With PET-OMat-S (machine-learned potential), we obtain for LaNi$_2$Pb (Pmma) a mean atomic volume of 20.5 Å3/atom.
With GGA-PBEsol, we obtain for ordered LuTa$_{0.5}$Nb$_{0.5}$O$_4$ (C2) (1 + 1 superlattice) an effective mass of electrons of 3.45 mₑ.
With MS-PBEl, we obtain for Ta3FeNi (Cmmm) (1 + 1 superlattice) a magnetization M of 0.35 Bohr magnetons per atom.
With GGA-PBEsol, we obtain for Li$_2$Se$_2$AsPS$_2$ (Pm) (2 + 2 superlattice) a formation enthalpy of -0.62 eV per atom.
Calculations on LuScMn$_2$Ru$_2$Si$_2$Ge$_2$ (C222) (1 + 1 superlattice) with optB88-vdW yield an electronic DOS in a window of about ±0.4 eV centered on the Fermi energy of 0.519 states/eV per atom, a spin polarization near the Fermi level of -5.57 % and a largest atomic spin magnetic moment of 2.620 μB.
With r²SCAN, we obtain for ScZr3P2 (I4mm) a formation enthalpy of -1.14 eV per atom.
Calculations on Cr$_2$Co (Fd$\bar{3}$m) with RPA@r²SCAN yield a formation enthalpy of 0.38 eV per atom.
With DFT-LDA, we obtain for ordered Cd$_{0.5}$Zn$_{0.25}$Hg$_{0.25}$S (Pc) (2 + 2 superlattice) a calculated bandgap of 0.82 eV.
Calculations on ordered Al$_{0.5}$Ga$_{0.5}$Te (P4/nmm) (4 + 4 superlattice) with r²SCAN yield an electronic DOS in a window of about ±0.4 eV centered on the Fermi energy of 0.407 states/eV per atom.
Calculations on Ti$_2$Fe$_3$As$_2$ (R3m) with GGA-PBEsol yield a mean atomic volume of 12.7 Å3/atom.
With HSE, we obtain for KInS$_2$ (C2) a calculated bandgap of 3.40 eV.
With r²SCAN+D3(BJ), we obtain for ordered Ti$_2$Al$_{0.5}$Ga$_{0.5}$O (P$\bar{3}$m1) (2 + 2 superlattice) a formation enthalpy of -1.64 eV per atom.
With GGA-PBEsol, we obtain for TiNi$_4$ (R$\bar{3}$m) a mean atomic volume of 11.3 Å3/atom.
With TM, we obtain for ordered CsSn$_{0.5}$Ge$_{0.5}$ClBr$_2$ (Cm) (1 + 1 superlattice) a calculated bandgap of 0.42 eV.
With PET-OMat-S (machine-learned potential), we obtain for AgCu (Cmmm) a mean atomic volume of 14.8 Å3/atom.
Calculations on RuPSe (P2$_1$/c) with mTASK yield a calculated bandgap of 0.50 eV.